Calculated properties

compound  space group  system  functional  remark  result
oxidative attack of ClO⁻ on the Si–Si bond of the SiH(SiH$_{3}$)(OH)–SiH$_{3}$ cluster model of Si in water  -  3 additional explicit water molecules, 1 M etchant, single-step oxidation  r2SCAN-D4/SMD//B3LYP-D4  this method missed its lab check; the change with temperature is unreliable; only the oxidant's O transfer was searched, and its Cl transfer may be much faster  log10 of the per-bond transition state theory rate in s⁻¹ at 80 °C in 1 M etchant 6.0
amorphous In2O3  -  O atom (bonded to 4 In; 3.42 Å from the defect) at an O vacancy (charge +2; the missing O was bonded to 3 In; nearest metals In at 2.0 Å, In at 2.1 Å, In at 2.2 Å, In at 3.4 Å and In at 3.6 Å)  r2SCAN  not checked against measurements; a learned potential made the glass; without the cell's charged background, about 0.2 eV higher per unit of positive charge; with the core hole its sign may differ  O 1s XPS binding energy shift (initial-state approximation) referenced to the mean of all O sites in the defect-free film 0.32 eV; O 1s BE shift (initial state only, same atom, defective minus pristine) 0.17 eV
(10$\bar{1}$0)-oriented AlN whose outermost Al atoms each carry one NH$_{2}$ and whose outermost N atoms each carry one H  -  C atom (bonded to 3 H and Al; C-Al 1.95 Å) of intact adsorbed AlMe2Cl, at a coverage of 1.08/nm²  r2SCAN ΔSCF on r2SCAN+rVV10 geometries  not checked against measurements  C 1s BE shift from the vapor-phase Me2AlCl value for C with bonds to 3 H and Al -2.50 eV; initial-state contribution to the C 1s core-level shift relative to C bonded to 3 H and Al in gaseous AlMe2Cl -1.60 eV; final-state part of the C 1s binding-energy shift vs. C bonded to 3 H and Al in gas-phase AlMe2Cl -0.90 eV
ZrSiO4  I41/amd  Al on Si's site next to F on O's site, charge -1, spin 1/2, about Cs symmetry, nucleus: Al with 3 O at 1.70 to 1.71 Å and 1 F at 1.74 Å, part of the defect, 3.86 Å from the atom with the most spin  r2SCAN on HSE06 geometries  the sign means little, as η is near 1  e²qQ/h of ²⁷Al 14.3 MHz
rock-salt-structured MgO with Mg-site Zn substitution (4 in 16 f.u.)  -  one quasi-random cell, stress-free, space group Fmm2  PBEsol  not checked against measurements  lowest Γ-point optical phonon frequency (32-atom cell, no LO-TO splitting) 146 cm^-1; Gamma-point frequency of the top optical branch (32-atom cell, nonanalytic term omitted) 563 cm^-1
o-HfO$_{2}$  Pca2$_{1}$  point defect $\mathrm{Ti_{Hf}}$, +2 charge state, S = 1, near-C1 symmetry  PBEsol on HSE06 geometries  a lower, rearranged state exists; the electron may be partly the host's own  spin population summed over all Hf atoms -0.04 electrons; spin population summed over all O atoms 2.08 electrons; spin population summed over all Ti atoms -0.04 electrons
adsorbate-free MgO(100)  -  reaction MgCl2(en)* + 2 H* (on O) → Mg vacancy holding 2 H + MgCl2(en)(g) (en = ethylenediamine) at a top Mg atom (originally bonded to 5 O), surface unit cell of 1.41 nm²  ωB97M-V//r2SCAN+rVV10  not checked against measurements; a state may be metastable  desorption energy of the volatile etch product 2.69 eV
amorphous InGaZnO$_{4}$ surface carrying 6.9 × 10¹⁴ OH/cm²  -  band of the O-H stretch of hydrogen-bonded OH bonded to Hf and In (one mode per cell) at the reacting site before the step O-HfCl3* + H2O → O-HfCl2(OH)* + HCl (earlier: HfCl4 binds at O-H and loses Cl as HCl), 1.2 nm² supercell  r2SCAN+rVV10  not checked against measurements; one small patch, and a learned potential made the glass; other bonds also changed, which the equation doesn't show  I$_{IR}$ per cell (E ⊥ surface) 410 km/mol